Calculated properties

loss of one H atom from adsorbed CH₃NC(CH₂)NCH₃ to the Ru(101̄1) surface, leaving CH₃NC(CH₂)NCH₂* and H* | harmonic transition-state theory on r2SCAN+rVV10//rev-vdW-DF2 (remark: the same calculation in rev-vdW-DF2 missed its lab check on barriers) | log10 of the forward rate coefficient in s⁻¹ at 200 °C: 8.2 | log10 of the forward rate coefficient in s⁻¹ at 300 °C: 9.0 | log10 of the forward rate coefficient in s⁻¹ at 400 °C: 9.6 | 300 °C reverse rate constant per site at unit coverages, log10(k/s⁻¹): 5.8
elementary step cyclo[CH₂CH₂CH₂CH₂CH₂CH₂]* → cyclo[CH₂CH₂CH₂CH₂CH₂CH]* + H* on the Mo(111) surface | harmonic transition-state theory on rev-vdW-DF2 (remark: this method missed its lab check on barriers) | log10 of the forward rate coefficient in s⁻¹ at 200 °C: 8.1 | log10 of the forward rate coefficient in s⁻¹ at 300 °C: 8.9 | log10 of the forward rate coefficient in s⁻¹ at 400 °C: 9.4 | 300 °C reverse rate constant per site at unit coverages, log10(k/s⁻¹): 5.9 | log10 of the reactive sticking coefficient at 300 °C: -1.3
Rh(C₂H₅)Cl₂* → RhCl₂* + C₂H₅* on Rh(111) | harmonic transition-state theory on RPBE//rev-vdW-DF2 | log10 of the forward rate coefficient in s⁻¹ at 200 °C: 4.7 | log10 of the forward rate coefficient in s⁻¹ at 300 °C: 6.0 | log10 of the forward rate coefficient in s⁻¹ at 400 °C: 6.9 | 300 °C reverse rate constant per site at unit coverages, log10(k/s⁻¹): 5.4